First-principles data

At the rigid-ion Morse (force field) level, SnSi2O6 (C2) (+3% uniaxial strain along [100]) shows a lowest optical phonon at the zone centre (negative if imaginary) of 81.79 cm⁻¹.
According to PBE+D3(BJ), TaBiI (P3m1, #156) has a volume of 26.5 Å³/atom.
According to DFT-PBE, hexagonal La2O3 (under biaxial strain of -1.6% in the (0001) plane) has a calculated smallest direct gap of 3.978 eV. As measured, La2O3 (C-form, Ia-3) has an optical gap of 5.6 eV (film, onset of strong absorption, UV absorption edge).
According to DFT-PBEsol, WP (P-6m2) (remark: without LO-TO splitting) has a highest zone-center phonon frequency of 405 cm-1.
According to PET-MAD-S 1.6 (machine-learned potential), Mn2FeNi (P4/mmm, #123) (under biaxial strain of +0.5% in the (100) plane) has a volume of 10.3 Å³/atom.
According to GFN1-xTB (tight binding), Al7P6As (Cm, #8) has a lowest optical phonon at the zone centre (negative if imaginary) of 72.85 cm⁻¹.
At the DFT-PBE level, HfTiO4 (P21) shows a mean electron effective mass of 1.93 m_e.
At the DFT-r2SCAN level, NbC (P63mc, #186) (pressure: 10 GPa) shows a density of states within about 0.4 eV of the Fermi level of 0.464 states/eV per atom.
At the PBE+D3 level, Ga3AsSb2 (Imm2, #44) (uniaxial [100] strain of -2.4%) (remark: doubtful: the pseudopotential, basis or grid may have caused an error) shows a lowest optical phonon at the zone centre (negative if imaginary) of -56.69 cm⁻¹.
According to DFT-PBEsol, hcp Zn (P63/mmc) (+2.25% biaxial strain in the (11-20) plane) has a lowest optical phonon at the zone centre (negative if imaginary) of 65.79 cm⁻¹.
According to DFT-PBEsol, GeBi2S2Te2 (I-4m2, #119) (pressure: 4 GPa) has a volume of 25.3 Å³/atom.
At the DFT-PBEsol level, Sr3Hf2SnO9 (P4/mmm, #123) shows a volume of 13.7 Å³/atom.